Computed values

r2SCAN with HSE06 band edges predicts that the Sc5Si3/Si(100) interface, with Pt segregation (remark: this method failed its lab check) has a Schottky barrier Φn of 0.23 eV and a Schottky barrier Φp of 0.89 eV.

r2SCAN with HSE06 band edges gives the Ti3Ga/6H-SiC(0001) interface (remark: this method failed its lab check) a Schottky barrier Φn of 0.74 eV and a Schottky barrier Φp of 2.17 eV.